Computed values

compound & space group & theory & result \\
\hline
Na₃AgCu₂O₆ & C2/m & r2SCAN+rVV10 & shear modulus 36 GPa; Young's modulus 92 GPa \\
Pm₄Bi₂O₉ & C2/m & DFT-r2SCAN & volume 16.8 Å³/atom \\